Simulation summary

Q: What does GGA-PBEsol give for GaPt$_2$Si (P2$_1$/m)?
A: The elastic-constant Debye temperature T$_D$ is 306.5 K.

Task: estimate the vdW-DF-C09 result for a neutral Ni monovacancy (V$_\text{Ni}$) in As$_2$BaIrNi (I-4m2) (25-atom supercell, referenced to the pure elements) (remark: doubtful: it includes the strain energy of another functional's geometry).
Answer: ΔE$_f$ 0.59 eV

Task: estimate the rev-vdW-DF2 result for a Be-on-Al substitution (Be$_\text{Al}$) in nickel(II) aluminate (I4$_1$/amd) (substituted fraction x = 1/8) (remark: doubtful: it includes the strain energy of another functional's geometry).
Answer: substitution energy E$_{sub}$ 2.59 eV

Q: What does MACE-MPA-0 (machine-learned potential) give for a Li-on-Mo substitution (Li$_\text{Mo}$) in WC-type molybdenum monocarbide (substituted fraction x = 1/18)?
A: The substitution energy E$_{sub}$ is 2.33 eV.

Task: estimate the r2SCAN+rVV10 result for a cobalt phosphosulphide(1 1 0) slab (P2$_1$/c) (film 11.3 angstroms in thickness).
Answer: VBM depth below vacuum 4.95 eV

Task: estimate the HISS result for BiSc$_5$ (Cmmm).
Answer: DOS within ~0.2 eV of E$_F$ 1.079 states/eV per atom

Task: estimate the AM05 result for the (010) surface of Ti2Cu3Al (Cmmm) (19.0 Å film).
Answer: DOS within ~0.2 eV of E$_F$ 0.915 states/eV per atom, spin polarization near E$_F$ 5.16 % and maximum local spin moment 0.540 Bohr magnetons

Task: estimate the HSE result for an As-on-O substitution (As$_\text{O}$) (next to 1 Co) in CoO$_8$Sr$_4$Ti (Cmmm) (substituted fraction x = 1/16).
Answer: substitution energy E$_{sub}$ 3.79 eV

Task: estimate the PET-MAD-S 1.6 (machine-learned potential) result for a neutral Ga monovacancy (V$_\text{Ga}$) in Ca$_2$GaPd$_3$ (R-3m) (24-atom supercell, referenced to the pure elements).
Answer: ΔE$_f$ 2.37 eV

Q: What does GGA-PBEsol give for neutral antisite Ni on the Ir sublattice (Ni$_\text{Ir}$) (next to 4 Ir and 8 Ni) in Ir$_3$Ni$_4$ (I4/mmm) (simulation box of 35 atoms) (remark: doubtful: the average over energy may be far from the value at the Fermi level itself, and can even change the other way)?
A: The DOS within ~0.4 eV of E$_F$ is 1.585 states/eV per atom.

Task: estimate the HSE result for a CdSnTe$_4$Zn$_2$(1 0 0) slab (I-4) (film 13.0 angstroms in thickness) (remark: doubtful: the cells may differ in a second way, such as a distortion that only some of them made, so their differences needn't come from the stated change).
Answer: average nearest-neighbour interatomic distance 2.668 Å, film thickness (nucleus to nucleus) 12.49 Å and closest atom–atom distance 2.503 Å

Task: estimate the rVV10 result for neutral antisite Mo on the W sublattice (Mo$_\text{W}$) (site 2 of 2) in MoS$_8$TaW$_2$ (Cm) (simulation box of 24 atoms) (remark: doubtful: it relaxed to a cell whose proportions differ from the given one's by over 8%).
Answer: DOS within ~0.4 eV of E$_F$ 0.276 states/eV per atom